r2SCAN on HSE06 geometries predicts that a substitutional osmium impurity at the silicon site (OsSi) in alpha-quartz silicon dioxide in P3₂21, #154 (charge +1, spin 1/2, about C2 symmetry, nucleus: O with 2 Si at 1.60 to 1.63 Å, 3.47 Å from the atom with the most spin, mean of 2 alike) (remark: in a test radical the isotropic part was over 25% off the all-electron value) has a ¹⁷O isotropic hyperfine coupling constant of -0.82 MHz and an electron–nuclear dipolar coupling constant T for ¹⁷O (A∥ = A_iso + 2T) of -0.48 MHz.
r2SCAN on HSE06 geometries predicts that the zinc-magnesium pair (ZnGa–MgZn) in monoclinic indium gallium zinc oxide in P2/m, #10 (Ga and Zn ordered in rows, charge 0, spin 1/2, about C1 symmetry, nucleus: O with 1 Ga at 1.89 Å, 2 Zn at 1.99 Å and 1 Mg at 2.10 Å, 2.81 Å from the atom with the most spin) (remark: in a test radical the isotropic part was over 25% off the all-electron value) has a ¹⁷O isotropic hyperfine coupling constant of -4.10 MHz and an electron–nuclear dipolar coupling constant T for ¹⁷O (A∥ = A_iso + 2T) of -5.50 MHz.
PBEsol on HSE06 geometries predicts that a tin–oxygen divacancy (VSn–VO) in rutile stannic oxide in P4₂/mnm, #136 (charge -1, spin 1/2, about C1 symmetry, nucleus: O with 3 Sn at 2.07 to 2.08 Å, 2.63 Å from the atom with the most spin) has a ¹⁷O isotropic hyperfine coupling constant of -7.84 MHz, an electron–nuclear dipolar coupling constant T for ¹⁷O (A∥ = A_iso + 2T) of -16.5 MHz, a ¹⁷O CQ of 4.97 MHz and a Voronoi spin population of the atom of 0.101 electrons.
r2SCAN on HSE06 geometries gives a vacancy of Hf next to a vacancy of O in monoclinic HfO2 in P21/c (charge -3, spin 1/2, on the O site with 3 Hf at a mean 2.08 Å, about C1 symmetry, nucleus: O with 2 Hf at 1.93 Å, 3.74 Å from the atom with the most spin) (remark: in a test radical the isotropic part was over 25% off the all-electron value) a ¹⁷O isotropic hyperfine coupling constant of -6.62 MHz and an electron–nuclear dipolar coupling constant T for ¹⁷O (A∥ = A_iso + 2T) of -1.41 MHz.
r2SCAN on HSE06 geometries gives a substitutional silicon impurity at the zirconium site (SiZr) in monoclinic zirconium oxide (charge -1, spin 1/2, about C1 symmetry, nucleus: O with 3 Zr at 2.06 to 2.17 Å, 2.82 Å from the atom with the most spin) (remark: in a test radical the isotropic part was over 25% off the all-electron value) a ¹⁷O isotropic hyperfine coupling constant of -27.6 MHz and an electron–nuclear dipolar coupling constant T for ¹⁷O (A∥ = A_iso + 2T) of -2.36 MHz.
DD-PBE0 on HSE06 geometries gives an oxygen divacancy (VO–VO) in hexagonal germanium oxide (charge +1, spin 1/2, about C1 symmetry, nucleus: O with 2 Ge at 1.73 to 1.78 Å, 1.78 Å from the atom with the most spin, the higher in isotropic coupling's size of 2 such) (remark: this charge is never the stable one) a ¹⁷O isotropic hyperfine coupling constant of -71.8 MHz, an electron–nuclear dipolar coupling constant T for ¹⁷O (A∥ = A_iso + 2T) of -8.37 MHz, a ¹⁷O CQ of -7.60 MHz and a Voronoi spin population of the atom of 0.051 electrons.
DD-PBE0 on HSE06 geometries gives a vacancy of O next to a vacancy of O in hexagonal La2O3 in P-3m1 (charge -3, spin 3/2, on the O site with 4 La at a mean 2.39 Å and the O site with 4 La at a mean 2.39 Å, about C2h symmetry, nucleus: O with 4 La at 2.33 to 2.44 Å, 4.6 Å from the atom with the most spin, mean of 4 alike) (remark: the ground state is unsure) a ¹⁷O isotropic hyperfine coupling constant of -0.41 MHz, an electron–nuclear dipolar coupling constant T for ¹⁷O (A∥ = A_iso + 2T) of -0.64 MHz and a Voronoi spin population of the atom of 0.043 electrons.
DD-PBE0 on HSE06 geometries gives the oxygen-silicon pair (Oᵢ–Si_In) in bixbyite indium sesquioxide in Ia3̄, #206 (charge +2, spin 1/2, on the In site with 6 O at a mean 2.19 Å, about C1 symmetry, nucleus: O with 1 O at 1.32 Å and 1 Si at 1.87 Å, part of the defect and with the most spin) a ¹⁷O isotropic hyperfine coupling constant of -46.3 MHz, an electron–nuclear dipolar coupling constant T for ¹⁷O (A∥ = A_iso + 2T) of -93.6 MHz and a Voronoi spin population of the atom of 0.516 electrons.
r2SCAN on HSE06 geometries gives a substitutional iron impurity at the titanium site (FeTi) in rutile (titania) (charge -2, spin 2, about D2h symmetry, nucleus: O with 2 Ti at 1.86 Å and 1 Fe at 2.10 Å, 2.1 Å from the atom with the most spin, mean of 4 alike) (remark: in a test radical the isotropic part was over 25% off the all-electron value) a ¹⁷O isotropic hyperfine coupling constant of -10.4 MHz and an electron–nuclear dipolar coupling constant T for ¹⁷O (A∥ = A_iso + 2T) of -1.63 MHz.
PBEsol on HSE06 geometries predicts that an oxygen antisite on the nitrogen site (ON) in orthorhombic disilicon dinitride oxide in Cmc2₁, #36 (charge 0, spin 1/2, about C1 symmetry, nucleus: O with 2 Si at 1.62 to 1.63 Å, 4.4 Å from the atom with the most spin) (remark: this charge is never the stable one) has a ¹⁷O isotropic hyperfine coupling constant of -6.08 MHz, an electron–nuclear dipolar coupling constant T for ¹⁷O (A∥ = A_iso + 2T) of -0.87 MHz, a ¹⁷O CQ of -5.20 MHz and a Voronoi spin population of the atom of 0.006 electrons.
r2SCAN on HSE06 geometries predicts that a substitutional nitrogen impurity at the oxygen site (NO) in beta-gallia in C2/m, #12 (charge +2, spin 1/2, on the O site with 3 Ga at a mean 1.91 Å, about C1 symmetry, nucleus: O with 3 Ga at 1.83 to 1.95 Å, 2.65 Å from the atom with the most spin) (remark: in a test radical the isotropic part was over 25% off the all-electron value) has a ¹⁷O isotropic hyperfine coupling constant of -6.34 MHz and an electron–nuclear dipolar coupling constant T for ¹⁷O (A∥ = A_iso + 2T) of -4.42 MHz.
DD-PBE0 on HSE06 geometries predicts that the vacancy-germanium pair (VAl–GeAl) in α-aluminium oxide in R3̄c, #167 (charge +1, spin 3/2, about C3 symmetry, nucleus: O with 4 Al at 1.84 to 2.02 Å, 2.74 Å from the atom with the most spin, mean of 3 alike) (remark: a state with opposed spins is lower; the ground state is unsure) has a ¹⁷O isotropic hyperfine coupling constant of -0.90 MHz, an electron–nuclear dipolar coupling constant T for ¹⁷O (A∥ = A_iso + 2T) of -1.02 MHz, a ¹⁷O CQ of 1.91 MHz and a Voronoi spin population of the atom of 0.016 electrons.
DFT-HSE06 gives a vacancy on the titanium sublattice (VTi) in tetragonal strontium titanium oxide in I4/mcm, #140 (charge -1, spin 1/2, about C1 symmetry, nucleus: O with 1 O at 1.32 Å, 1 Ti at 2.39 Å and 4 Sr at 2.74 to 2.84 Å, 1.32 Å from the atom with the most spin) (remark: this charge is never the stable one; the state is in doubt; some of the distortion may be the host's own) a ¹⁷O isotropic hyperfine coupling constant of -40.3 MHz, an electron–nuclear dipolar coupling constant T for ¹⁷O (A∥ = A_iso + 2T) of -75.6 MHz, a Voronoi spin population of the atom of 0.429 electrons, an atomic s spin population ρs (PAW sphere) of 0.008 electrons and a Np↑ − Np↓ in the atom's PAW sphere of 0.353 electrons.
DFT-HSE06 predicts that S on Si's site next to interstitial O in diamond cubic Si in Fd-3m (charge +1, spin 1/2, about C1 symmetry, nucleus: O with 2 Si at 1.60 to 1.64 Å, part of the defect, 3.88 Å from the atom with the most spin) has a ¹⁷O isotropic hyperfine coupling constant of -0.46 MHz, an electron–nuclear dipolar coupling constant T for ¹⁷O (A∥ = A_iso + 2T) of -0.48 MHz, a ¹⁷O CQ of -5.17 MHz, a nuclear quadrupole coupling asymmetry η of 0.32, a Voronoi spin population of the atom of 0.004 electrons and a Np↑ − Np↓ in the atom's PAW sphere of 0.002 electrons.
DD-PBE0 on HSE06 geometries gives a substitutional gold impurity at the zinc site (AuZn) in zinc(II) oxide (charge +2, spin 1/2, about Cs symmetry, nucleus: O with 3 Zn at 2.01 to 2.03 Å and 1 Au at 2.31 Å, with the most spin) a ¹⁷O isotropic hyperfine coupling constant of -59.6 MHz, an electron–nuclear dipolar coupling constant T for ¹⁷O (A∥ = A_iso + 2T) of -88.4 MHz, a ¹⁷O CQ of -10.1 MHz and a Voronoi spin population of the atom of 0.554 electrons.
r2SCAN on HSE06 geometries gives a vacancy on the oxygen sublattice (VO) in bixbyite yttrium(III) oxide (charge +1, spin 1/2, about C1 symmetry, nucleus: O with 4 Y at 2.21 to 2.37 Å, 2.21 Å from the atom with the most spin) (remark: in a test radical the isotropic part was over 25% off the all-electron value) a ¹⁷O isotropic hyperfine coupling constant of -13.3 MHz and an electron–nuclear dipolar coupling constant T for ¹⁷O (A∥ = A_iso + 2T) of -3.52 MHz.